When the H(i)–Mg(Sc) pair in C-type Sc2O3 is calculated with PBE0, the (0/+1) charge transition level above the VBM is 0.78 eV and the (−2/0) charge transition level above the VBM is 4.55 eV.
When the V(Sb) defect in Ga4SbAs3 (#215) is calculated with DD-RSH-CAM (remark: further charges may be stable), the (−1/+1) charge transition level above the VBM is 0.55 eV and the (−1/+1) charge transition level below the CBM is 0.36 eV.
We ran hybrid DFT (HSE06) on F on O's site next to a vacancy of O in HfO2 (Pca21) and found that its (−1/0) charge transition level above the VBM is 5.29 eV, its (−1/0) charge transition level below the CBM is 0.80 eV, its (−3/−1) charge transition level above the VBM is 5.32 eV and its (−3/−1) charge transition level below the CBM is 0.76 eV.
When the K(Ba) defect in beta-BaZrF6 is calculated with hybrid DFT (HSE06) (remark: further charges may be stable), the (−1/0) charge transition level above the VBM is 1.26 eV and the (−1/0) charge transition level below the CBM is 7.46 eV.
We ran r²SCAN+rVV10 with HSE06 band edges on the Te(i) defect in Ta6O13(TeO3)2 (#176) (remark: further charges may be stable) and found that its (+2/+4) charge transition level above the VBM is 2.13 eV, its (+2/+4) charge transition level below the CBM is 2.21 eV, its (−1/+2) charge transition level above the VBM is 2.71 eV, its (−1/+2) charge transition level below the CBM is 1.62 eV, its (−2/−1) charge transition level above the VBM is 3.03 eV and its (−2/−1) charge transition level below the CBM is 1.31 eV.
When the F(O) defect in WOF4 (#79) is calculated with hybrid DFT (HSE06) (remark: further charges may be stable), the (0/+1) charge transition level above the VBM is 4.09 eV and the (0/+1) charge transition level below the CBM is 2.19 eV.
When the N(S) defect in HgCdS2 (#31) (crystallographic site 2a located at 0, 0.42, 0.12) is calculated with r²SCAN+rVV10 with HSE06 band edges, the (+2/+3) charge transition level above the VBM is 0.12 eV and the (+2/+3) charge transition level below the CBM is 1.12 eV.
When the H(i)–Cl(Te) pair in zinc-blende CdTe is calculated with DFT (r2SCAN), the (0/+2) charge transition level above the VBM is 0.28 eV.
We ran r²SCAN with HSE06 band edges on the Se(S) defect in Mg2SeS (#156) (remark: Its formation energy is below zero at every Fermi level, so either the crystal takes up this defect in bulk, or a competing phase that would limit it isn't listed) and found that its (0/+1) charge transition level above the VBM is 0.33 eV and its (0/+1) charge transition level below the CBM is 3.53 eV.
We ran DD-RSH-CAM on I on Te's site in BiSiTe3 (R-3) (remark: further charges may be stable) and found that its (−1/+1) charge transition level above the VBM is 1.14 eV and its (−1/+1) charge transition level below the CBM is 0.09 eV.
When the Br(Se) defect in In2Se3 (#44) (crystallographic site 2a located at 0, 0, 0.28) is calculated with hybrid DFT (HSE06), the (0/+1) charge transition level above the VBM is 1.12 eV and the (0/+1) charge transition level below the CBM is 0.01 eV.
When the S(O) defect in α-PbO2-type GeO2 (#60) is calculated with hybrid DFT (HSE06), the (+2/+3) charge transition level above the VBM is 0.13 eV, the (+2/+3) charge transition level below the CBM is 3.85 eV, the (0/+2) charge transition level above the VBM is 2.12 eV and the (0/+2) charge transition level below the CBM is 1.86 eV.
We ran r²SCAN+rVV10 with HSE06 band edges on the Nb(Zr) defect in Cu2ZrTe3 (#12) and found that its (0/+1) charge transition level above the VBM is 0.11 eV and its (0/+1) charge transition level below the CBM is 0.18 eV.
We ran r²SCAN with HSE06 band edges on the Zr(Y) defect in YF3 (#176) and found that its (−3/−2) charge transition level above the VBM is 9.96 eV and its (−3/−2) charge transition level below the CBM is 0.47 eV.
When the N(As)–N(As) pair in cubic GaAs is calculated with DFT (r2SCAN) (remark: at or just beyond a band edge in HSE06), the (−2/0) charge transition level above the VBM is 1.20 eV.
When Rh vacancy in RhF3 (R-3c) is calculated with r²SCAN with HSE06 band edges, the (−2/−1) charge transition level above the VBM is 2.17 eV, the (−2/−1) charge transition level below the CBM is 0.97 eV, the (−3/−2) charge transition level above the VBM is 2.58 eV and the (−3/−2) charge transition level below the CBM is 0.57 eV.
When the V(O) defect in C-type Dy2O3 is calculated with hybrid DFT (HSE06) (remark: 4f levels left out), the (+1/+2) charge transition level above the VBM is 3.07 eV, the (+1/+2) charge transition level below the CBM is 2.41 eV, the (0/+1) charge transition level above the VBM is 4.18 eV, the (0/+1) charge transition level below the CBM is 1.31 eV, the (−1/0) charge transition level above the VBM is 5.38 eV and the (−1/0) charge transition level below the CBM is 0.11 eV.
We ran hybrid DFT (HSE06) on the F(Se) defect in Cu2MgSiTeSe3 (#8) (crystallographic site 2a located at 0.89, 0, 0.74) and found that its (−1/+1) charge transition level above the VBM is 1.14 eV and its (−1/+1) charge transition level below the CBM is 0.64 eV.
When the C(O) defect in rhombohedral YOF (#166) is calculated with hybrid DFT (HSE06) (remark: further charges may be stable), the (+2/+4) charge transition level above the VBM is 2.86 eV, the (+2/+4) charge transition level below the CBM is 3.78 eV, the (+1/+2) charge transition level above the VBM is 3.32 eV, the (+1/+2) charge transition level below the CBM is 3.32 eV, the (−1/+1) charge transition level above the VBM is 3.66 eV and the (−1/+1) charge transition level below the CBM is 2.98 eV.
When the F(i)–Sn(Ge) pair in diamond-cubic Ge is calculated with DFT (r2SCAN), the (−1/+1) charge transition level above the VBM is -0.14 eV.
When the Ti(Si)–Ge(Si) pair in beta-Si3N4 is calculated with DFT (r2SCAN), the (−1/0) charge transition level above the VBM is 3.23 eV.
When S on O's site in HfZrO4 (P21) (site 2a at 0.43 0.14 0.37) is calculated with DD-RSH-CAM (remark: further charges may be stable), the (+2/+4) charge transition level above the VBM is 2.12 eV, the (+2/+4) charge transition level below the CBM is 4.61 eV, the (0/+2) charge transition level above the VBM is 2.68 eV, the (0/+2) charge transition level below the CBM is 4.06 eV, the (−1/0) charge transition level above the VBM is 5.99 eV and the (−1/0) charge transition level below the CBM is 0.75 eV.
When the H(i) defect in InGa2As3 (#9) is calculated with DD-RSH-CAM, the (−1/+1) charge transition level above the VBM is 0.95 eV and the (−1/+1) charge transition level below the CBM is 0.20 eV.
When the Hf(Tb) defect in α-Tb2S3 (multiplicity 4, Wyckoff letter c, fractional position 0.01, 0.25, 0.19) is calculated with r²SCAN with HSE06 band edges (remark: 4f levels left out), the (0/+1) charge transition level above the VBM is 1.30 eV and the (0/+1) charge transition level below the CBM is 0.02 eV.